| Formula | Space group | System | Theory | Remark | Result |
|---|---|---|---|---|---|
| Al(111)/w-Al₀.₆₇Sc₀.₃₃N(0001)/Al(111) capacitor in short circuit | - | 8 cation planes thick, ordered alloy with zigzag chains of the rarer cation, fcc Al strained to fit the film, abrupt single-domain model, with 1/3 N removed and 1/3 O added for each outermost cation at its top interface | PBEsol on r²SCAN+rVV10 geometries | not checked against measurements; an electrode reconstructed; a band edge may be pinned at the Fermi level; such voltages were far off in lab checks, mostly with the wrong sign | built-in bias from the top-minus-bottom electron barrier difference at zero electric displacement -0.34 V |
| formation of S(O)₂(OH)(OGe(OH)₃) and Ge(OH)₄ from H₂SO₄ and Ge(OH)₃(OGe(OH)₃) in water | - | undissociated molecules at 1 mol/L in pure water, no explicit solvent | LC-ωPBE-D3(BJ)/SMD//B3LYP-D4 | checked against only a few measurements | ΔG of reaction (25 °C) -1.6 kJ mol⁻¹ |
| bare Mo(110) | - | reaction Hf(NMe2)4 → Hf(NMe2)3* + NMe2* (Hf(NMe2)4 = tetrakis(dimethylamido)hafnium) at a full inhibitor layer of bis(dimethylamino)dimethylsilane (bound by SiMe2(NMe2)2 → SiC6H17N2* + ½ H2; 2.0 per nm²), 1.54 nm² cell, gas at 10 Pa | transition-state theory on optB88-vdW//r²SCAN+rVV10 | not checked against measurements; from a constrained structure, not a true saddle; the inhibitors move aside, over an unknown barrier; with estimated vibrations | base-10 logarithm of the unimolecular rate constant from the adsorbed state in s⁻¹ at 250 °C -29.1 |
| w-aluminum nitride | - | V_N, charge +3, no free-carrier scattering, averaged over directions | HSE06 (partly with r²SCAN force constants) + T-matrix and Boltzmann transport | the same calculation in r2SCAN missed its lab check on dopants that give free carriers; the defect's scattering is probably a little low; a lower structure may have been missed; this charge state may not be the stable one | kL (300 K, defect conc. 1e17 cm⁻³) 339 W m⁻¹ K⁻¹; 300 K lattice thermal conductivity at a defect density of 1E18 cm-3 331 W m⁻¹ K⁻¹; lattice thermal conductivity κl (300 K, 1e19 defects/cm³) 275 W m⁻¹ K⁻¹; lattice thermal conductivity at 300 K for a defect concentration of 1 × 10²⁰ cm⁻³ 140 W m⁻¹ K⁻¹; lattice thermal conductivity (LTC) with 1 × 10^21 defects/cm^3 at T = 300 K 45.9 W m⁻¹ K⁻¹ |
| a-InGaZnO (In:Ga:Zn = 3:2:1) with one O atom replaced by Cl | - | at an O site originally bonded to Ga at 1.88 Å, Ga at 1.89 Å, In at 2.25 Å, In at 2.29 Å, Fermi level at the conduction band minimum, against ½Cl2 and ½O2 | HSE06 (relaxed in HSE06) | a learned potential made the glass; not checked against measurements; one site in one model | charged-state formation energy (q = +1) 2.92 eV; charged-state formation energy (q = -1) 3.35 eV |
| low quartz (silicon dioxide) | - | carbon substituting for oxygen, charge +2, C1 symmetry, local vibrational mode: the only one found about its light atoms, mainly a stretch of O-C | DFT-r2SCAN | its lab check passed, but had no case like this; further local modes may be missing | ¹²C→¹³C isotope shift of the harmonic frequency for the defect's C atom -33.5 cm^-1; harmonic isotopic shift on replacing ¹⁶O with ¹⁸O at a site 1.27 Å from the defect's C -32.3 cm^-1 |
| restructured amorphous InGaZnO₄ bearing OH groups, of which 5.2 per nm² have been replaced with bromine | - | reaction OH(surface) + 1/2 Br2(g) → Br(surface) + 1/2 O2(g) + 1/2 H2(g), 1.16 nm² cell | HSE06//r²SCAN+rVV10 | not checked against measurements; a rebuilt layer, which a real surface needn't reach; one patch of a glass that a learned potential made | mean energy of reaction for building up this coverage from zero 1.44 eV |
| α-gallium(III) nitride | - | platinum substituting for gallium, net spin 2 μB at charge -1 and 1 μB at charge -2 | DFT-HSE06 | - | (2-/-) CTL above the VBM 3.06 eV; (2-/-) CTL below the CBM 0.16 eV |
| silicon carbide | No. 216 | in tension along [110], other stresses relaxed | DFT-r2SCAN | - | volume change at 15% tensile strain 9.6 %; volume change at 17.5% tensile strain 10.9 %; volume change at 20% tensile strain 12.2 %; volume change at 22.5% tensile strain 13.2 %; volume change at 25% tensile strain 14.0 %; volume change at 27.5% tensile strain 14.7 % |
| clean Si(111)-2×2 with adatoms | - | band of the Si-B stretch of BH2 bonded to Si (mixed with the motion of the slab's own bonds; one mode per cell) at the reacting site after the step BH3(g) → BH2* + H* (at an adatom and the nearest rest atom (bare Si and bare Si)), 1.5 nm² cell | rev-vdW-DF2 | not checked against measurements; the product may have lower forms | IR intensity per cell with the field normal to the surface 1.4 km/mol |
| pristine W(110) | - | reaction MoO2Cl2 → MoO2Cl* + Cl* at a full inhibitor layer of butylphosphonic acid (bound by BuPO3H2 → PC4H10O3* + ½ H2; 5.4 per nm²), 1.48 nm² cell | rev-vdW-DF2//r²SCAN+rVV10 | not checked against measurements; a product has no bond to the surface, and might desorb; includes a rearrangement of the surface; the inhibitors move aside, over an unknown barrier | ΔE_rxn (separated reactants → adsorbed products) -0.56 eV |
| CH₂CHCH₂* + O* -> CH₂CHCH* + OH* on Co (0001) | - | - | optB88-vdW//rev-vdW-DF2 | the same calculation in rev-vdW-DF2 missed its lab check | transition-state energy relative to the separately adsorbed reactants 1.19 eV |
| gas-phase reaction Mg(SiH3)Cl → MgCl + SiH3 | - | - | a collision-limit estimate on PBE0-D3(BJ) | not checked against measurements | log10 of the upper limit to the high-pressure-limit rate constant (s⁻¹) at 200 °C -8.9; log10 of the upper limit to the high-pressure-limit rate constant (s⁻¹) at 300 °C -4.3; log10 of the upper limit to the high-pressure-limit rate constant (s⁻¹) at 400 °C -1.1 |
| amorphous WO3 with 4.1 OH per nm² (a model of tungsten's native oxide) | - | Hf(NO3)4 adsorbed, 1.46 nm² cell | rev-vdW-DF2//r²SCAN+rVV10 | not checked against measurements; one patch of a glass that a learned potential made | adsorption energy of the intact molecule, negative when bound -1.20 eV |
| gas-phase reaction Mo(iPrCp)2H2 + NH3 → Mo(iPrCp)H2(NH2) + iPrCpH | - | - | ωB97M(2)//PBE0-D3(BJ) | not checked against measurements | ΔH_rxn at 298 K 247.4 kJ mol⁻¹ |
| pristine Ru(0001) | - | reaction Hf(OtBu)4 → Hf(OtBu)3* + OtBu* (Hf(OtBu)4 = tetrakis(tert-butoxo)hafnium) at a full inhibitor layer of trimethoxy(propyl)silane (bound by Si(nPr)(OMe)3 → SiC6H15O3* + ½ H2; 1.9 per nm²), 1.57 nm² cell | r²SCAN+rVV10 | not checked against measurements; from a constrained structure, not a true saddle; the inhibitors move aside, over an unknown barrier | energy of the transition state with respect to the separated reactants 2.61 eV; activation barrier relative to the adsorbed state 3.62 eV; ETS(inhibited) − ETS(uninhibited), each at its best site 5.05 eV |
| reaction Al(CH3)3(g) → 1/4 Al4C3(s) + 9/4 CH4(g) | - | - | optB88-vdW//rev-vdW-DF2 | this method missed its lab check, putting depositions too far uphill | ΔE_elec of reaction -1.54 eV; ΔG at 200 °C with each gas at 1 bar -1.87 eV; ΔG at 300 °C with each gas at 1 bar -1.94 eV; ΔG at 400 °C with each gas at 1 bar -2.01 eV |
| zinc-blende boron nitride | - | oxygen substituting for nitrogen, charge +1 | DFT-r2SCAN | - | off-centre shift of oxygen relative to the lattice site 0.00 angstrom |
| single Rh-for-Si substitution in the top atomic layer of the Si-terminated (112) facet of tetragonal-phase MoSi₂ | - | Rh relaxes off the site | BEEF-vdW on rescaled rev-vdW-DF2 geometries | the same calculation in rev-vdW-DF2 missed its lab check on pure metals | Rh_Si defect formation energy with chemical potentials from solid Rh and solid Si 0.57 eV; segregation energy ΔE_seg referenced to a like site 4.4 Å beneath the surface (negative values favour this site) -1.80 eV |
| interstitial molecular O₂ in amorphous gallium zinc oxide (Ga:Zn = 2:1) | - | at a site beside a void where it rests at charge 0 as a triplet O2 molecule, with O bonded to Zn at 2.34 Å, and O bonded to no metal | DD-PBE0 | a learned potential made the glass; not checked against measurements, and a related check on crystals missed; one site in one model | (2-/-) CTL below the CBM 1.16 eV |
| ZrAu₄ | No. 62 | r2SCAN structure, axes b < a < c | HSE06 + Boltzmann transport with a constant mean free path | the same calculation in r2SCAN missed its lab check | initial slope dρ_H/dB of the ordinary Hall resistivity for B ∥ a at 295 K (negative if electron-like) -2.68 ×10⁻¹⁰ m³/C; weak-field ordinary Hall coefficient at 295 K with the magnetic field along the b axis -1.04 ×10⁻¹⁰ m³/C; initial slope dρ_H/dB of the ordinary Hall resistivity at 295 K for B ∥ c (negative if electron-like) -0.699 ×10⁻¹⁰ m³/C; ordinary RH at 295 K (low-field limit, directional average, negative if electron-like) -1.48 ×10⁻¹⁰ m³/C |
| monoclinic hafnia | No. 14 | gold substituting for hafnium, charge 0, spin 1/2, about C1 symmetry, nucleus: Au with 4 O at 1.94 to 2.01 Å, part of the defect, 3.01 Å from the atom with the most spin | r²SCAN on HSE06 geometries | transition-metal guests' couplings missed their lab check; this charge is never the stable one | ¹⁹⁷Au Fermi contact term a_iso 6.30 MHz; axial hyperfine constant b of the ¹⁹⁷Au nucleus (where A∥ = a + 2b) 0.62 MHz |
| amorphous In-Zn-O with In:Zn = 1:3 | - | O atom (bonded to 2 In and 2 Zn; 3.47 Å from the defect) at an O vacancy (charge 0; the missing O was bonded to 2 In and 2 Zn; nearest metals Zn at 1.6 Å, Zn at 1.8 Å, In at 1.9 Å, In at 2.8 Å and Zn at 2.9 Å) | HSE06 on r²SCAN geometries | such values missed their lab check; a learned potential made the glass; the sign means little, as η is near 1 | ¹⁷O quadrupolar coupling constant C_Q 2.19 MHz |
| gas-phase dissociative ionization e⁻ + GaMe3(NHMe2) → GaMe3 + HNMe2⁺ + 2 e⁻ | - | - | B2GP-PLYP-D3(BJ)//ωB97X-D3(BJ) | not checked against measurements | thermochemical threshold at 0 K 9.09 eV |